DFT results

DFT (r2SCAN) run on CsCl-type osmium monosilicide finished: ΔEf = -0.3 eV per atom; vs measured: OsSi (P213): formation enthalpy = -65.2 kJ/mol (298 K)